First-principles data

With r2SCAN+rVV10, we obtain for an SnS-type monolayer of SnTe (at -4% biaxial strain, in a form that is relaxed from a start with the two planes slid opposite ways, and the metals close together between the chalcogens, on the polar form's lattice) (remark: not checked against measurements; it has no polar well) an energy relative to the polar form of 72.16 meV per 4-atom cell.
Calculations on N2H4(ads) → NH2NH(ads) + H(ads) on MeCp-covered Rh(111) (1.9 MeCp/nm²) (slab cell with a surface area of 1.57 nm²) with RPBE//rev-vdW-DF2 (remark: not checked against measurements) yield a reaction energy (each species adsorbed separately) of -0.03 eV.
With r2SCAN with semicore states, we obtain for a Zn atom (bonded to 4 O at 1.93 to 2.02 Å) in amorphous In-Ga-Zn-O (In:Ga:Zn = 5:1:3) (quenched, defect-free, sample ID 5) (remark: such values missed their lab check; a learned potential made the glass; the sign means little, as η is near 1) a quadrupole coupling C_Q of ⁶⁷Zn of 23.1 MHz.
Calculations on interstitial C in MoN [Pnma] (another low site, C takes a site of N and pushes that atom out, C next to 1 N, host N displaced off the lattice sites, 0.52 Å from the nearest ideal N site) with PBEsol on rescaled r2SCAN geometries (remark: not checked against measurements) yield a relative energy (above r2SCAN's most stable site, which has C next to 6 Mo, host N displaced off the lattice sites; without zero-point energy) of 0.36 eV.
With LAK on r2SCAN geometries, we obtain for an O atom (bonded to 3 In and 1 Zn at 2.02 to 2.20 Å) in a-In-Zn-O (cation ratio In:Zn = 5:1) (quenched, defect-free, sample ID 5) (remark: such values missed their lab check; a learned potential made the glass; the sign means little, as η is near 1) a quadrupole coupling C_Q of ¹⁷O of 1.24 MHz.
Calculations on the gas-phase abstraction SiHCl3 + GeH3 → SiHCl2 + GeH3Cl with r2SCAN-D4//ωB97X-D3(BJ) yield a reaction enthalpy at 298 K of 48.8 kJ/mol.
With r²SCAN, we obtain for interstitial O in amorphous In-Ga-Zn oxide (In:Ga:Zn = 2:1:1) (at a site where it rests at charge 0 as a peroxide ion, with O bonded to Ga at 2.01 Å, In at 2.18 Å, and O bonded to In at 2.20 Å, In at 2.21 Å, In at 2.60 Å) (remark: a learned potential made the glass; not checked against measurements, and a related check on crystals missed; a single hole may be bound too weakly; one site in one model; includes a lasting rearrangement of the glass) a transition level below conduction band (-1/-2) of 1.00 eV and a transition level above valence band (-1/-2) of 0.39 eV.
With PBEsol ΔSCF on HSE06 geometries, we obtain for a Ga atom (bonded to 3 N at 1.86 to 1.87 Å; 3.2 Å from the defect's centre; 1.4 Å into the GaN from the interface at the Ga face (0001) of GaN) at an O vacancy with added 2 H (charge +4; 1.7 Å into the amorphous Al2O3 from the interface at the Ga face (0001) of GaN) in a stack of Al2O3/GaN(0001) (remark: atoms' shifts narrowly missed their lab check; one small model of the interface; the glass has partly ordered; includes a wider rearrangement of the stack; the passivant doesn't stay bonded at the defect) a core-level Ga 2p binding-energy shift (relative to the mean line inside the GaN without the defect) of 1.92 eV, an initial-state part of the Ga 2p shift (relative to the mean line inside the GaN without the defect) of 1.95 eV and a final-state (screening) part of the Ga 2p shift (relative to the mean line inside the GaN without the defect) of -0.03 eV.
With HSE, we obtain for Fe on Ga's site next to Zn on Ga's site in beta-Ga2O3 [C2/m] (charge -1, spin 5/2, on the Ga site with 4 O at a mean 1.84 Å and the Ga site with 6 O at a mean 2.00 Å, about C1 symmetry, nucleus: O with 1 Fe at 1.88 Å, 1 Ga at 1.89 Å and 1 Zn at 1.93 Å, 1.88 Å from the atom with the most spin) a net p spin on the atom (in its PAW sphere) of 0.162 electrons.
Calculations on a lone Si adatom on the Ru(0001)-(1×1)-H surface with H at the fcc sites with rev-vdW-DF2 (remark: not checked against measurements) yield an adsorption energy from the free atom (negative if bound) of -4.664 eV.
With HSE06 on r2SCAN geometries, we obtain for N-doped InSb (F-43m, 9.0×10²⁰ cm⁻³, 6.25% of Sb sites substituted) (periodically repeated neutral impurity, at the pure host's r2SCAN+rVV10 lattice constants, SOC not included) (remark: not checked against measurements) a computed band gap of the undoped host of 0.320 eV.
With rev-vdW-DF2, we obtain for diffusion of subsurface N toward the Co/Si-terminated CoSi(100) surface (most weakly bound atom of a 5.1 atoms/nm² N adlayer (4 per cell), the rest remaining adsorbed, from its most stable site at a depth of 2.15–4.3 Å to its most stable subsurface site within 2.15 Å of the surface) (remark: not checked against measurements; the saddle leads to a state with another adatom moved; not the effective barrier, as the route passes a lower minimum that would trap the atom) an energy of the saddle point relative to the starting site (without zero-point energy) of 0.97 eV.
Calculations on an Al–Sc defect pair (Al_Zr–Sc_Hf) in ordered Hf0.5Zr0.5O2 [No. 7] (polar orthorhombic phase, Hf and Zr in alternate (001) planes, charge -1, spin 1/2, about C1 symmetry, nucleus: Al with 6 O at 1.92 to 2.00 Å, part of the defect, 1.94 Å from the atom with the most spin) with DD-PBE0 on HSE06 geometries (remark: this charge is never the stable one; the isotropic part lacks core polarization) yield an isotropic ²⁷Al hyperfine coupling a of -25.0 MHz and an axial ²⁷Al hyperfine coupling b (A∥ = a + 2b) of 1.02 MHz.
Calculations on an H atom (neighbours Zn at 1.71 Å (which has 3 O), In at 1.88 Å (5 O); nearest O at 2.60 and 2.64 Å; H at 2.26 Å) at an O vacancy holding two H (charge 0; as two H on metals; the missing O was bonded to 2 In and 2 Zn; nearest metals Zn at 2.1 Å, In at 2.3 Å, In at 2.5 Å, In at 3.0 Å and Zn at 3.3 Å) in a-In-Zn-O (cation ratio In:Zn = 2:1) with r²SCAN (remark: such values missed their lab check, which had only other elements; a learned potential made the glass; includes a lasting rearrangement of the glass) yield a quadrupole coupling C_Q of ²H of 0.058 MHz and a field-gradient asymmetry η of 0.29.
Calculations on an O vacancy with added F near the interface of amorphous Al2O3 on monolayer WSe2 (1.7 Å into the amorphous Al2O3 from interface 1) with HSE06+D3(BJ) (remark: one site in one model; includes a wider rearrangement of the stack; not checked against measurements) yield a binding energy (positive if bound) relative to a free F atom (Fermi level at the CBM of monolayer WSe2) of 5.26 eV.
Calculations on an O atom (bonded to 2 In and 2 Zn at 1.97 to 2.22 Å) in amorphous In-Ga-Zn-O (In:Ga:Zn = 5:1:6) (quenched, defect-free, sample ID 5) with LAK on r2SCAN geometries (remark: such values missed their lab check; a learned potential made the glass) yield a quadrupole coupling C_Q of ¹⁷O of 2.86 MHz.
Calculations on amorphous indium gallium oxide (In:Ga = 3:1 in atomic ratio) with interstitial fluorine (site-averaged value) with HSE (remark: a learned potential made the glass; not checked against measurements; a lower hop is often missed; one hop doesn't show how mobile it is) yield a lowest single-hop barrier (charge -1, F moves to another place) of 0.93 eV.
Calculations on Au on Mg's site in rutile MgF2 [P42/mnm] (in the growth that favours it most, with chemical potentials relative to the elements of 0 eV for Au and -8.31 eV for Mg) with r2SCAN with HSE06 band edges (remark: not checked against measurements) yield a formation energy with Fermi level at valence band top (charge +1) of -1.69 eV, a formation energy with Fermi level at valence band top (charge 0) of 1.44 eV, a formation energy with Fermi level at valence band top (charge -1) of 6.88 eV, a formation energy with Fermi level at valence band top (charge -2) of 15.28 eV and a formation energy with Fermi level in mid gap of 1.44 eV.
Calculations on N2O* dissociation to NO* + N* on CH2CHCHCH2/Mo(110) with 1.8 CH2CHCHCH2 species/nm² (slab cell with a surface area of 1.12 nm²) with r2SCAN+rVV10//rev-vdW-DF2 (remark: the same calculation in rev-vdW-DF2 missed its lab check on clean surfaces' barriers; the layer has a lower arrangement that the search missed; the layer rearranges into a higher form than its reference, and a lower one may exist) yield an energy of the transition state relative to the gas-phase reactant of -2.62 eV.
Calculations on an adatom of Al on free-standing monolayer 1T-SnS2 with dielectric-dependent range-separated hybrid r2SCAN (remark: a shallow level, mostly set by the cell's size; depends on the cell's size; the adatom has sunk in, nearly as a split interstitial; the same atoms are lower as another defect; such values missed their lab check) yield a transition level above valence band (+1/0) of 2.65 eV, a transition level below conduction band (+1/0) of 0.93 eV and a transition level relative to the vacuum level (+1/0) of -5.38 eV.
With binary-encounter-Bethe (BEB) theory on G0W0 levels//ωB97X-D3(BJ), we obtain for gaseous Mo(Me-amd) (name: (N,N'-dimethylacetamidinato)molybdenum) (remark: not checked against measurements) a total electron-impact ionization cross section at 8 eV of 0.827 Å², a total electron-impact ionization cross section at 10 eV of 2.35 Å², a total electron-impact ionization cross section at 12 eV of 4.00 Å², a total electron-impact ionization cross section at 15 eV of 6.67 Å², a total electron-impact ionization cross section at 20 eV of 11.6 Å² and a total electron-impact ionization cross section at 30 eV of 18.0 Å².
With HSE06 ΔSCF on r2SCAN+rVV10 geometries, we obtain for an N atom (bonded to H and 2 C; donating an H bond to O) of intact adsorbed pyrrole on clean anatase-TiO2(101) slab (adsorbed at an areal density of 0.86/nm²) a core-level N 1s binding energy (from the vacuum level of the adsorbate-free surface, calibrated to one measured line) of 405.48 eV.
Calculations on the aqueous conversion of [Mn(C6H6O7)(H2O)3] (octahedral, sextet, ligand bound by 1 alcohol OH and 2 carboxyl O, protonated at carboxyl O and coordinated alcohol O) to [Mn(C6H6O7)(H2O)4] (octahedral, sextet, ligand bound by 1 alcohol OH and 1 carboxyl O, protonated at carboxyl O and coordinated alcohol O) (balanced by liquid water; ligand, in any protonation state: citrate) with ωB97M-V/SMD//B3LYP-D4 with no outer waters (remark: not checked against measurements) yield a standard Gibbs energy change at 25 °C of 11.1 kJ/mol.
With rev-vdW-DF2, we obtain for the band of the C-C stretch of CH bonded to two C and Ir (mixed with the C-C stretch of C bonded to three C; one mode per cell) at the reacting site after the step Pt(MeCp)Me3 → Pt(MeCp)Me2* + Me* on adsorbate-free Ir(111) (1.0 nm² per periodic cell) (remark: such values missed their lab check in r2SCAN+rVV10; other bonds also changed, which the equation doesn't show; the product may have lower forms) a harmonic wavenumber of 1290 cm-1.
With r²SCAN, we obtain for a vacancy–H defect pair (Vac_Cu–H_i) in cuprite Cu2O (charge 0, C3v symmetry, local vibrational mode: the highest of 5, mainly a stretch of O-H) (remark: may depend on the cell's size and k-points) a harmonic wavenumber of 2469 cm-1, a harmonic wavenumber (D in place of the defect's H) of 1817 cm-1 and a harmonic wavenumber (¹⁸O in place of ¹⁶O at an O 1.03 Å from the defect's H) of 2458 cm-1.
Calculations on a w-Al0.67Sc0.33N(0001) capacitor (Mo(110) electrodes, shorted, V = 0) (8 cation planes thick, ordered alloy with zigzag chains of the rarer cation, bcc Mo strained to fit the film, abrupt single-domain model, with 1/3 H added for each outermost cation at its top interface, polarized toward the top interface) with TASK on r2SCAN+rVV10 geometries (remark: not checked against measurements) yield an out-of-plane electric field in the film (negative if it opposes the polarization) of 1.8 MV/cm.
Calculations on Si-doped GaSb (F-43m, 5.5×10²⁰ cm⁻³, 3.12% of Ga sites substituted) (periodically repeated neutral impurity, at the pure host's r2SCAN+rVV10 lattice constants, SOC not included) with LAK on r2SCAN geometries (remark: the same calculation in HSE06 missed its lab check) yield a computed change in the band gap (undoped host with as many electrons in jellium) of -0.005 eV.
With r²SCAN, we obtain for a substrate-free layer, 1.88 nm thick, parallel to the (112) plane of Al3Hf [No. 139] (Al3Ti-type (D0₂₂), slab of 8 atomic layers) (remark: this method missed its lab check on elements' work functions) a work function of 4.02 eV.
With HSE06 on r2SCAN+rVV10 geometries, we obtain for polar orthorhombic (Pca21) ZrO2 with Al on 6.25% of the cation sites and compensating vacancies on 1.56% of the O sites, with the dopants filling adjacent cation planes in turn, normal to the polar phase's b axis (stress-free, Zr30Al2O63 cell, lowest unconstrained path found for polarization reversal in 32 formula units) (remark: not checked against measurements) a switching barrier of 7.2 meV per formula unit.
Calculations on a single added water, H₂O or 2OH, in amorphous Ga–Zn–O (Ga:Zn = 1:1 at.) (average over sites adjacent to voids) with HSE (remark: a learned potential made the glass; not checked against measurements, and a related check on crystals missed) yield an energy as two hydroxyls less that as the whole molecule of -0.35 eV.
With PBEsol on r2SCAN+rVV10 geometries, we obtain for a hexagonal wurtzite Al0.75Y0.25N(0001) slab between the Hf-terminated (111) surfaces of two HfN electrodes shorted together (idealized single-domain stack with sharp interfaces, film of 8 cation planes with minority cations ordered in zigzag chains, its in-plane lattice imposed on HfN (NaCl prototype)) (remark: not checked against measurements) an out-of-plane electric field in the film (negative if it opposes the polarization) of 2.6 MV/cm.
With GGA-PBEsol, we obtain for sulfur substituting for cobalt at the coincidence interface between Si-terminated CoSi2(111) and Si-terminated 3C-SiC(111) (1 solute per 1.10 nm², 9:13 surface unit cell match, twist angle 13.9°, SiC strain 1.5% and 1.5%) (remark: not checked against measurements; an idealized interface, with no sites tried inside the SiC) a segregation energy from a substitutional site in bulk CoSi2 (negative if bound) (most stable site) of -0.43 eV.